* second intermediate in the aqueous cleavage of the Sb-O bond of Sb(OH)2-OSb(OH)2 (a cluster model of the native oxide of a III-V compound of Sb) by HF with H3O⁺, 3 further explicit waters, etchant at 1 mol/L, its parts already together, associative path; at this point: adduct: ωB97M-V/SMD//B3LYP-D4 Wiberg bond index of the Sb–O bond to the leaving group 0.55, IAO-derived charge of the antimony center 1.70 e, net atomic charge of the leaving O from IAO population analysis -0.84 e, Wiberg bond index of the newly formed Sb–F bond 0.41